Simulation summary

HfO2:Al,Gd (Pbcn, cation fractions 3.12% Al and 3.12% Gd, compensating V_O on 1.56% of O sites), σ = 0, single SQS configuration, Hf30AlGdO63 / PBEsol (remark: not checked against measurements) / shortest edge of the pseudocubic cell: 4.949 Å / middle edge of the pseudocubic cell: 5.177 Å / longest edge of the pseudocubic cell: 5.637 Å
Sc7P3 (P6_3mc) / optB88-vdW//rev-vdW-DF2 (remark: not checked against measurements) / harmonic enthalpy of formation at 298 K (from solid Sc and black phosphorus): -1.014 eV/atom